hcp Hf (space group P63/mmc, no. 194), Sc substitutional, 1/36 substitution by PBEsol → D(E) averaged from about 0.4 eV below to about 0.4 eV above E_F 0.870 states/eV per atom
orthorhombic Ti-Ta-Ni-Al compound TiTaNi2Al4 (space group Pmm2, no. 25) by PBEsol → D(E) averaged from about 0.4 eV below to about 0.4 eV above E_F 0.755 states/eV per atom
rhombohedral ordered Hf0.25Ti0.75N (space group R-3m, no. 166) by RPBE → D(E) averaged from about 0.4 eV below to about 0.4 eV above E_F 0.381 states/eV per atom
orthorhombic Si4C3Ge (space group Amm2, no. 38), neutral C self-interstitial, periodic cell with 48 atoms by r2SCAN → D(E) averaged from about 0.4 eV below to about 0.4 eV above E_F 0.037 states/eV per atom